First-principles data

crystal & symmetry & case & method & remark & result \\
\hline
c-Si & - & pair made of interstitial oxygen and tellurium at a substitutional site, N↑ − N↓ equivalent to 0 μB at q = +2 and 1 μB at q = +1 & HISS & - & configuration coordinate displacement ΔQ for the +2/+1 transition 0.65 amu^½ Å; largest single-atom relaxation between charge states +2 and +1 0.06 Å \\
HfO₄Zr & Pc, monoclinic & pair made of interstitial hydrogen and a substitutional tungsten impurity at the hafnium site, M_tot = 2 μ_B at q = -1, M_tot = 1 μ_B at q = -2, metastable state at q = -1 & HSE06 & - & configuration coordinate displacement ΔQ for the -1/-2 transition 4.36 amu^½ Å; largest single-atom relaxation between charge states -1 and -2 0.49 Å \\
rutile GeO2 & P42/mnm & Cd on Ge's site, net spin 2 μB at charge 0 and 1 μB at charge -1 & HISS & - & configuration coordinate displacement ΔQ for the 0/-1 transition 0.95 amu^½ Å; largest single-atom relaxation between charge states 0 and -1 0.08 Å \\
3C-SiC & F-43m & Au on Si's site, net spin 3 μB at charge 0 and 2 μB at charge -1 & r²SCAN & the spin is unsure & configuration coordinate displacement ΔQ for the 0/-1 transition 0.97 amu^½ Å; largest single-atom relaxation between charge states 0 and -1 0.05 Å \\
diamond (C) & - & interstitial boron, N↑ − N↓ equivalent to 1 μB at q = 0 and 0 μB at q = -1 & r²SCAN & the same atoms are lower as another defect; may be a broken-symmetry spin state; it has rearranged away from the named sites & configuration coordinate displacement ΔQ for the 0/-1 transition 1.03 amu^½ Å; largest single-atom relaxation between charge states 0 and -1 0.16 Å \\
InGaZnO4 & P2/m & Mg on Zn's site next to N on O's site, with its cations ordered, on the O site with 2 Ga + 2 Zn neighbours at a mean 2.03 Å, net spin 1 μB at charge +2 and 0 μB at charge +1, in a metastable form at charge +2 & HISS & one charge is never the lowest (negative U); the pair isn't bound at some charges & configuration coordinate displacement ΔQ for the +2/+1 transition 2.99 amu^½ Å; largest single-atom relaxation between charge states +2 and +1 0.21 Å \\
rutile O₂Ti & P4₂/mnm, tetragonal & substitutional chromium impurity at the titanium site, N↑ − N↓ equivalent to 2 μB at q = 0 and 3 μB at q = -1 & DD-r2SCAN & depends on the cell's size & configuration coordinate displacement ΔQ for the 0/-1 transition 3.12 amu^½ Å; largest single-atom relaxation between charge states 0 and -1 0.16 Å \\
low quartz (O₂Si) & - & pair made of a missing oxygen atom and a substitutional aluminum impurity at the silicon site, M_tot = 0 μ_B at q = +1, M_tot = 1 μ_B at q = 0, metastable state at q = +1 & HSE06 & it has rearranged away from the named sites; one charge is never the lowest (negative U) & configuration coordinate displacement ΔQ for the +1/0 transition 9.30 amu^½ Å; largest single-atom relaxation between charge states +1 and 0 1.18 Å \\
wurtzite GaN & - & pair made of a missing gallium atom and a substitutional beryllium impurity at the gallium site, M_tot = 3 μ_B at q = -1, M_tot = 2 μ_B at q = -2, metastable state at q = -2 & DD-r2SCAN & the spin is unsure & configuration coordinate displacement ΔQ for the -1/-2 transition 1.74 amu^½ Å; largest single-atom relaxation between charge states -1 and -2 0.13 Å \\
beta-N₄Si₃ & - & interstitial tantalum, M_tot = 1 μ_B at q = 0, M_tot = 0 μ_B at q = -1, metastable state at q = -1 & HSE06 & one charge is never the lowest (negative U) & configuration coordinate displacement ΔQ for the 0/-1 transition 0.76 amu^½ Å; largest single-atom relaxation between charge states 0 and -1 0.05 Å \\
monoclinic HfO₂ & - & pair made of interstitial nitrogen and a substitutional titanium impurity at the hafnium site, N↑ − N↓ equivalent to 1 μB at q = 0 and 0 μB at q = -1 & HSE06 & one charge is never the lowest (negative U) & configuration coordinate displacement ΔQ for the 0/-1 transition 3.34 amu^½ Å; largest single-atom relaxation between charge states 0 and -1 0.29 Å \\
zinc-blende AsGa & - & pair made of a missing gallium atom and arsenic on the gallium site, N↑ − N↓ equivalent to 0 μB at q = -1 and 1 μB at q = -2 & HSE06 & - & configuration coordinate displacement ΔQ for the -1/-2 transition 2.13 amu^½ Å; largest single-atom relaxation between charge states -1 and -2 0.10 Å \\
interstitial Si near the interface of HfO2/SiO2 on Si(001) & - & 1.7 Å into the amorphous SiO2 from interface 2, the first interface of SiO2 with HfO2, bonded to 2 O at charge +2, bonded to 3 O + 1 Si at charge 0 & HSE06 & one site in one model; one charge is only metastable; includes a wider rearrangement of the stack; not converged with the cell's size; this method missed its lab check; includes rebonding & configuration coordinate displacement ΔQ for the +2/+1 transition 6.2 amu^½ Å \\